Within r2SCAN+rVV10, Pt1 Te6 V1 Zr1 (No. 8) is found to have a formation energy of -0.59 eV/atom.
Hf5Mo4Fe (P4/mmm) was studied in SevenNet-l3i5 (machine-learned potential), where its formation energy equals -0.18 eV/atom.
Within rev-vdW-DF2, Hf2TiSe6 (C2/m) is found to have a formation energy of -1.26 eV/atom.
Within SevenNet-l3i5 (machine-learned potential), Ge2 S1 Se2 Sn2 Te1 (No. 8) (remark: doubtful: it includes the strain energy of another functional's geometry) is found to have a formation energy of -0.26 eV/atom.
Pd4Ge (P4/nbm) was studied in DFT-r2SCAN, where its formation energy equals -0.31 eV/atom.
Ga1 Rh1 Sc1 (No. 62) was studied in DFT-r2SCAN (remark: doubtful: it includes the strain energy of another functional's geometry), where its formation energy equals -0.93 eV/atom.
Within PET-OMat-S (machine-learned potential), Ag1 In4 (No. 88) is found to have a formation energy of 0.01 eV/atom.
Within RPA@r2SCAN, Hf1 K1 S2 (No. 166) is found to have a formation energy of -1.70 eV/atom.
Br4 Cl1 Ge2 I1 K2 (No. 6) was studied in DFT-HSE06 (remark: doubtful: it includes the strain energy of another functional's geometry), where its formation energy equals -1.15 eV/atom.
Within DFT (LDA), B2 O4 Pb1 (No. 66) is found to have a formation energy of -2.31 eV/atom. When B2 O4 Pb1 (phase not stated) is measured, the formation enthalpy is -1550 kJ/mol.
Within DFT-HSE06, Cd2 Hg2 S1 Se3 (No. 160) (remark: doubtful: it includes the strain energy of another functional's geometry) is found to have a formation energy of -0.52 eV/atom.
Ge1 S1 Sn1 Te1 (No. 10) was studied in DFT-PBEsol, where its formation energy equals -0.22 eV/atom.
Ge3 Se5 Sn3 Te1 (No. 99) was studied in PET-OMAD-S (machine-learned potential), where its formation energy equals -0.30 eV/atom.
Nb4AlC3 MAX phase was studied in DFT-r2SCAN, where its formation energy equals -0.70 eV/atom.
Within DFT-HSE06, YNi (P63/mmc) is found to have a formation energy of -0.36 eV/atom.
F3 K3 O3 Te1 (No. 146) was studied in DFT-PBEsol, where its formation energy equals -2.03 eV/atom.
Within DFT-r2SCAN, Pt7 Si1 (No. 225) is found to have a formation energy of -0.16 eV/atom.
Within DFT-r2SCAN, Zn4GeTeSe4 (I4/m) is found to have a formation energy of -0.39 eV/atom.
Within DFT-r2SCAN, Cu3AgCd2Si2S8 (C2) is found to have a formation energy of -0.62 eV/atom.
As1 Cu1 S1 Si1 (No. 160) was studied in LAK, where its formation energy equals -0.39 eV/atom.
Ge2 Hf1 O8 Si1 (No. 47) was studied in MACE-MPA-0+D3(BJ) (machine-learned potential), where its formation energy equals -2.51 eV/atom.
Pb1 Te2 Zn1 (No. 123) was studied in vdW-DF-C09 (remark: doubtful: it includes the strain energy of another functional's geometry), where its formation energy equals 0.02 eV/atom.
Within PET-OMat-S (machine-learned potential), Ba1 Cu1 Ge2 Zn1 (No. 119) is found to have a formation energy of -0.36 eV/atom.
Within DFT-HSE06, Bi1 La2 N1 (No. 129) (remark: doubtful: it includes the strain energy of another functional's geometry) is found to have a formation energy of -1.41 eV/atom.